PBEsol+DMFT gives a neutral Hf vacancy in Hf2VSnS8 in P2/m (36-atom cell) a maximum dynamically screened moment of a d shell in the paramagnetic state of 0.053 μB and an instantaneous d-shell moment (maximum over sites) of 1.719 μB.
r²SCAN+rVV10 predicts that the (111) surface of Cs2MnBr6 in Fm-3m (12.2 Å film) has a calculated band gap E$_g$ of 0.9 eV.
PBEsol gives Zr substituting for Hf in HfTi4NbN6 in P4mm (1 in 4) an electronic density of states near the Fermi level (within about 0.4 eV) of 0.413 states/eV per atom.
TM gives the PtCu$_2$ (10$\bar{1}$0) surface in P$\bar{3}$m1, No. 164 (d$_{slab}$ = 9.2 Å) an electronic density of states near the Fermi level (within about 0.2 eV) of 0.529 states/eV per atom.
r²SCAN gives the neutral oxygen vacancy (VO) (site 4 of 5) in Sn$_3$GeO$_5$ in P2$_1$, No. 4 (pure-element reservoirs, 36-atom supercell) an energy of formation of 3.4 eV.
PBEsol gives HfZr$_3$O$_8$ in P422, No. 89 (remark: doubtful) a hole effective mass m$_h$* harmonically averaged over directions of 1.612 m₀.
HSE06 gives a substitutional rhenium impurity at the tin site in O8SiSn6 in I-4m2 (substitution level 1/12) (remark: doubtful) a calculated width of the largest electronic gap close to E$_F$ of 0.752 eV.
HSEsol gives the CaLaNiCu (010) surface in Amm2, No. 38 (d$_{slab}$ = 5.9 Å) an electronic density of states near the Fermi level (within about 0.2 eV) of 0.608 states/eV per atom.